InYLi$_2$S$_4$ (P2/m) / DFT-HSE06 / theoretical least direct gap 2.53 eV / theoretical band gap with spin-orbit coupling 2.28 eV
PuY$_3$Rb$_4$Te$_8$ (R$\bar{3}$m) / r2SCAN+rVV10 / largest spin moment within a sphere 4.97 μB
AlZn$_2$Mg (P4/mmm) / DFT-r2SCAN / quadrupole coupling size (Zn) 2.48 MHz / highest NQR line (Zn) 0.734 MHz / field gradient Vzz (Al) 0.67 ×10²¹ V/m² / field gradient's asymmetry (Al) 0.00 / quadrupole coupling size (Al) 2.39 MHz / highest NQR line (Al) 0.716 MHz
RuV$_{11}$ (Immm) / DFT-r2SCAN / mean Bader basin volume (V) 12.6 Å³ / mean Bader basin volume (Ru) 20.2 Å³
RbCsSiSeS$_2$ (C2/m) / r2SCAN+rVV10 / electron mass (at 15° from [101]) 0.73 m_e / electron mass (along b) 1.1 m_e / electron mass (at 7° from [10−1]) 3.6 m_e
WIr (P4/mmm) / DFT-r2SCAN / mean interband ε2 from 800 to 2500 nm 20
pseudowollastonite-type BaGeO$_3$ (C2/c) / DFT-HSE06 / theoretical band gap 5.42 eV
Pd$_4$BaSi$_{12}$ (Im$\bar{3}$) / DFT-r2SCAN / absorption of a small sphere in water (400 to 700 nm) 13 μm²/μm³ / absorption of a small sphere in water (700 to 1350 nm) 5.3 μm²/μm³